Calculations on Na₂PdH₃ [Fmm2, No. 42] with DFT-HSE06 yield an E_form of -0.31 eV/atom. Calculations on Ta3V2Os3 [C2] with DFT-r2SCAN yield a V/N of 15.4 Å3/atom. Calculations on caesium hexafluorozirconate [P3̄m1, No. 164] with DFT-HSE06 yield a computed band gap of 9.18 eV. Calculations on YPt [Pm3̄m, No. 221] with DFT-PBE yield an E_form of -1.19 eV/atom. When YPt (phase not stated) is measured, the formation enthalpy is -208 kJ/mol (298 K, high temperature calorimetry).